## Si-rich antiphase boundary on (1 1 1) with displacement vector 1/2[1 0 0] in fluorite CoSi2
DFT (r2SCAN) results
remark: not checked against measurements
antiphase boundary energy (at the chemical potential of elemental Si): 0.551 J/m²

## the reaction NHNH* → 2 NH* on W(110)
rev-vdW-DF2 results
N-N distance in the transition state (breaking bond): 1.77 Å
magnitude of the transition state's imaginary frequency (rigid slab): 543 cm-1
net Bader charge on the adsorbate in the transition state: -1.21 e
zero-point correction to the forward barrier: -0.07 eV

## amorphous phase of Si2N2O, reaction Si-N + NH3 → Si-NH2 + H-N of one molecule with one Si-N bond, at one 1.72 Å bond picked as typical, with the attacked Si bonded to 4 N, and the leaving N to 3 Si at angles of 118° and 128° to the bond
r2SCAN+rVV10 results
remark: a learned potential made the glass; other bonds change too; the attacked bond doesn't fully break
zero-point correction to the reaction energy (from the free gas and the empty glass): 0.17 eV

## uncovered Ru(0001) surface, etch step NF3(g) → F (on 2 Ru) + 2 F (each on 3 Ru) + N (on 1 Ru) (NF3 breaking its N-F bond), 1.01 nm² cell
rev-vdW-DF2//r2SCAN+rVV10 results
remark: not checked against measurements
activation barrier (from the adsorbed state): -0.02 eV
transition-state energy (relative to the separated reactants): -0.48 eV
reverse barrier: 6.16 eV
overall barrier (largest rise from any state to a later one): 0.00 eV

## bare (111)-oriented rhodium surface, C atom (in C8H24N4Ta; bonded to 3 H and N; one of 8 alike) of reacted Ta(NMe2)5 (split into C8H24N4Ta (on Rh) and C2H6N (on Rh)), coverage 1.01 per nm²
RPBE ΔSCF on r2SCAN+rVV10 geometries results
remark: its lab check passed, but had no case like this; other products may be lower; the hole is probably overscreened in this small cell; a charge-transfer final state, so the main line may lie higher
core-level C 1s binding energy (from the Fermi level, calibrated to one measured line): 286.05 eV

## non-crystalline HfO2 with 6.7 surface OH groups per square nanometer, reaction O-H* + HfCp2Cl2 → O-Hf(C5H5)Cl2* + CpH (HfCp2Cl2 = dichlorobis(cyclopentadienyl)hafnium) at a full inhibitor layer of (dimethylamino)trimethylsilane (bound by SiMe3(NMe2) + H* → SiC3H9* + C2H7N; 2.5 per nm²), less one molecule per cell,, 1.19 nm² cell
r2SCAN+rVV10 results
remark: not checked against measurements; from a constrained structure, not a true saddle; one patch of a glass that a learned potential made
transition-state energy (relative to the separated reactants): 1.30 eV
activation barrier (from the adsorbed state): 2.36 eV
shift of the transition-state energy by the inhibitor (inhibited less uninhibited surface, each at its best site): 2.00 eV

## the gas-phase dissociative electron attachment e⁻ + AsHF → AsH⁻ + F
r2SCAN-D4//ωB97X-D3(BJ) results
remark: not checked against measurements
thermochemical threshold energy at 0 K: 3.18 eV

## amorphous Ga-Zn oxide (Ga:Zn = 1:5), H atom (neighbours Zn at 1.60 Å (which has 3 O), Zn at 1.70 Å (3 O); nearest O at 2.72 and 2.73 Å) at an O vacancy holding one H (charge 0; as H on metal; the missing O was bonded to 4 Zn; nearest metals Zn at 1.7 Å, Zn at 2.1 Å, Zn at 2.2 Å, Zn at 2.7 Å and Ga at 3.2 Å)
HSE06 on r2SCAN geometries results
remark: not checked against measurements; a learned potential made the glass; it may ionize in a larger cell; this form is never the stable one in HSE06
isotropic ¹H hyperfine coupling: 53.3 MHz
principal ¹H hyperfine value (smallest in size): 48.1 MHz
principal ¹H hyperfine value (middle in size): 48.4 MHz
principal ¹H hyperfine value (largest in size): 63.4 MHz